crystal  symmetry  method  bandgap calculated with G0W0 [eV]
Sn2Ta2O7  Cmc21  G0W0@r²SCAN  3.34